{"formula": "BaMgAuZn2", "sg": "Imm2", "xc": "DFT (r2SCAN)", "bare intraband plasma frequency ħω_p [eV]": 5.00, "minimum unscreened ħω_p over polarizations [eV]": 4.60, "lowest plasmon frequency [eV]": 9.21, "localized surface plasmon resonance quality factor −ε1/ε2 at 633 nm": 1.3, "total solar absorptance of an opaque surface [%]": 29, "daylight transmission at 10 nm thickness [%]": 39}
{"formula": "Ca2LaIr", "sg": "Cmcm", "xc": "r2SCAN+rVV10", "bare intraband plasma frequency ħω_p [eV]": 1.90, "minimum unscreened ħω_p over polarizations [eV]": 1.78, "lowest plasmon frequency [eV]": 11.01, "localized surface plasmon resonance quality factor −ε1/ε2 at 633 nm": 0.13, "total solar absorptance of an opaque surface [%]": 46, "daylight transmission at 10 nm thickness [%]": 37}
{"formula": "Mg14NiSn", "sg": "P-6m2", "xc": "DFT (r2SCAN)", "bare intraband plasma frequency ħω_p [eV]": 4.54, "minimum unscreened ħω_p over polarizations [eV]": 4.47, "lowest plasmon frequency [eV]": 11.62, "localized surface plasmon resonance quality factor −ε1/ε2 at 633 nm": 1.3, "total solar absorptance of an opaque surface [%]": 18, "daylight transmission at 10 nm thickness [%]": 16}
{"formula": "Ca3Ga4Ge2", "sg": "P-62m", "xc": "DFT (r2SCAN)", "bare intraband plasma frequency ħω_p [eV]": 4.17, "minimum unscreened ħω_p over polarizations [eV]": 3.75, "lowest plasmon frequency [eV]": 13.28, "total solar absorptance of an opaque surface [%]": 39, "daylight transmission at 10 nm thickness [%]": 14, "spectral extent of optical hyperbolicity [eV]": 0.00}